Q: What does PET-MAD-S 1.6 (machine-learned potential) give for Ti6GaSn2 (P-62m)?
A: The elastic stiffness coefficient c44 is 71.22 GPa, the Poisson's ratio (Hill) is 0.314, the vL (polycrystal) is 5.350 km/s, the transverse wave speed cT in a polycrystalline solid is 2.784 km/s and the θD from the mean sound velocity is 352.6 K.

Q: What does r²SCAN0 give for MgCd2Se2Te (Cm)?
A: The theoretical electronic band gap is 2.75 eV.

Task: estimate the PBEsol+SOC result for Sr2MnO2Cl2 (I4/mmm).
Answer: DOS near EF (about ±0.2 eV) 0.302 states/eV per atom, maximum local spin moment 4.077 μB and magnitude of the largest atomic orbital magnetic moment 0.008 μB

Q: What does rev-vdW-DF2 give for Ta8Ir (I4/mmm) (remark: doubtful: it includes the strain energy of another functional's geometry)?
A: The enthalpy of formation is -0.20 eV atom⁻¹.

Task: estimate the rev-vdW-DF2 result for LaRuSn (P4/nmm).
Answer: DOS near EF (about ±0.2 eV) 0.990 states/eV per atom

Q: What does SCAN give for K2TlCl3 (Immm) (+1% biaxial strain in the (100) plane)?
A: The theoretical minimum vertical band gap is 4.360 eV.

Q: What does DFT-HSE06 give for BaMg2Cu2 (I4/mmm) (+1.5% uniaxial strain along [001]) (remark: without LO-TO splitting)?
A: The top zone-centre optical mode is 225 cm-1.

Task: estimate the PET-MAD-S 1.6 (machine-learned potential) result for IrRhPt10 (C2/m) (+4.5% biaxial strain in the (001) plane).
Answer: strain energy 31.19 meV/atom and ⟨σ∥⟩ (tension positive) 6.588 GPa